First-principles data

A surface O atom (bonded to 3 Zr; 2.6 Å below the adsorbate-free surface's top heavy atom) beside reacted MoO2Cl2 (split into ClMoO2 (on O and Zr) and Cl (on Zr)) on clean (001)-oriented monoclinic ZrO2 surface (surface concentration Γ = 0.93 nm⁻²) was studied in PBEsol ΔSCF on r²SCAN+rVV10 geometries (remark: its lab check passed, but had no case like this; the surface is metastable, as it has a lower form; other products may be lower), where its BE(O 1s) relative to E_vac of the surface prior to adsorption (single-line experimental calibration) equals 535.51 eV and its ΔBE(O 1s) vs. the substrate peak equals -0.31 eV.
bulk GaAs (F-43m) in which 1.56% of the gallium sites are occupied by yttrium (impurity density 3.4×10²⁰ cm⁻³) (without spin-orbit coupling, periodic arrangement of neutral dopant atoms, undoped bulk r2SCAN cell dimensions) was studied in TASK on r²SCAN geometries (remark: not checked against measurements), where its energy shift of the top of the valence band on doping, with the cores of the host atoms lined up equals -0.028 eV, its Bloch spectral weight of the VB edge equals 99 %, its yttrium character of the valence band edge equals 1.4 %, its CBM shift upon doping, with host-core alignment equals 0.012 eV, its spectral weight PKm(k) of the conduction band edge state equals 95 % and its Y-projected weight of the conduction-band edge equals 0.0 %.
Within r²SCAN on HSE06 geometries, a defect pair of a Ge substitutional on Al and a Mg substitutional on Al (Ge_Al–Mg_Al) in wurtzite aluminum nitride (charge +1, spin 1/2, about Cs symmetry, nucleus: N with 4 Al at 1.89 to 1.90 Å, 2.9 Å from the atom with the most spin, mean of 2 alike) (remark: in a test radical the isotropic part was over 25% off the all-electron value) is found to have a ¹⁴N isotropic hyperfine coupling constant of 3.60 MHz and an axial part b of the ¹⁴N hyperfine interaction (A∥ = a_iso + 2b) of 3.47 MHz.
Within LAK on r²SCAN geometries, an In atom (bonded to 5 O; to 6 O without the defect; 2.23 Å from the defect) at an O vacancy (charge +2; the missing O was bonded to 3 In and 1 Zn; nearest metals In at 2.0 Å, Zn at 2.2 Å, In at 2.2 Å, In at 2.9 Å and Zn at 3.1 Å) in amorphous In-Ga-Zn oxide (In:Ga:Zn = 10:1:1) (remark: such values missed their lab check, which had only other elements; a learned potential made the glass; includes a lasting rearrangement of the glass) is found to have a quadrupole coupling constant C_Q of ¹¹⁵In of 117 MHz.